When α-tantalum metal is calculated with r2SCAN meta-GGA, the rms Fermi velocity is 0.67 ×10⁶ m/s, the electron–phonon coupling-weighted log-average phonon energy ħω_log is 12 meV, the root-mean-square phonon energy ħω_2 weighted by electron–phonon coupling is 14 meV, the electron-phonon coupling constant λ times mean square phonon energy is 190 meV², the phonon energy at which the cumulative electron-phonon coupling λ(ω) reaches half its total is 13 meV and the maximum phonon energy is 21 meV.